Calculated properties

[DFT-r2SCAN] RuSbO4 (No. 109): ρ_calc = 7.04 g/cm^3, ΔE vs. competing phases = -8 meV atom⁻¹, cohesive energy (E_coh) = 4.72 eV per atom
[r²SCAN+rVV10] indium monosulfide (InS) (No. 166): ρ_calc = 5.22 g/cm^3, cohesive energy (E_coh) = 3.47 eV per atom [measured: InS (Pnnm): density 5.18 g/cm³]
[DFT-r2SCAN] nickel tantalate (NiTa2O6) (No. 136): ρ_calc = 8.45 g/cm^3, ΔE vs. competing phases = -32 meV atom⁻¹, cohesive energy (E_coh) = 6.87 eV per atom
[r²SCAN+rVV10] Mg3O2(TeO3) (P-3m1): ρ_calc = 3.95 g/cm^3, ΔE vs. competing phases = 407 meV atom⁻¹, cohesive energy (E_coh) = 4.50 eV per atom
[DFT-r2SCAN] Ca2La3Ge5 (No. 14): ρ_calc = 5.37 g/cm^3, ΔE vs. competing phases = 95 meV atom⁻¹, cohesive energy (E_coh) = 4.33 eV per atom
[DFT-r2SCAN] Mn2GaC (No. 166): ρ_calc = 7.03 g/cm^3, ΔE vs. competing phases = 28 meV atom⁻¹, cohesive energy (E_coh) = 4.37 eV per atom, N(EF) = 0.27 per eV per atom [measured: Mn2GaC (P63/mmc): density 6.96 g/cm³ (theoretical density from lattice parameters)]
[DFT-r2SCAN] type-I clathrate Ba4Si23: ρ_calc = 3.58 g/cm^3, ΔE vs. competing phases = 74 meV atom⁻¹, cohesive energy (E_coh) = 4.41 eV per atom, N(EF) = 0.57 per eV per atom
[DFT-r2SCAN] MgCo3Zn2 (No. 123): ρ_calc = 6.93 g/cm^3, ΔE vs. competing phases = 85 meV atom⁻¹, cohesive energy (E_coh) = 3.14 eV per atom, N(EF) = 0.51 per eV per atom